Computed values

Compound	Symmetry	Functional	Remark	Alloy formation enthalpy from the Cmcm parent compounds LaRh and LaPd [meV/atom]
La4PdRh3	Cm	LAK	doubtful: it includes the strain energy of another functional's geometry	-16.52